DFT results

## vacuum-separated ZrO2 (101) slab containing 5 cation planes and constructed from the non-centrosymmetric orthorhombic structure (space group Pca2_1), polar axis along c, clean surfaces
HSE06 on r²SCAN+rVV10 geometries results
remark: not checked against measurements; includes the effect of the field from its faces' net charge; it may have no barrier to the lower form; only metastable
slab energy in excess of the bulk crystal divided by the total area of both surfaces: 1.678 J m-2
relative energy ΔE referenced to monoclinic P21/c bulk: 839.3 meV per cation

## t-HfO2 (001) slab in vacuum (P42/nmc, 4 cation layers), planes indexed in a 3.6 Å × 3.6 Å × 5.2 Å cell, no surface passivation, after in-plane cell relaxation, using pre-relaxation areas
PBEsol on r²SCAN+rVV10 geometries results
remark: not checked against measurements; the film left that phase as it relaxed, and what it became depends on the search
slab energy in excess of the bulk crystal divided by the total area of both surfaces: 0.791 J m-2